Computed values

* hydrogen interstitial close to the amorphous La₂O₃/amorphous SiO₂ interface, 1.6 Å into the amorphous La2O3 from interface 1, bonded to 1 La + 1 O at charge +1, bonded to 3 La at charge -1: DFT (r2SCAN) (remark: one site in one model; shallow levels aren't counted; its depth differs with its charge) q(EF = E_VBM), a-La₂O₃ 1 e, q at EF = E_CBM of amorphous La₂O₃ -1 e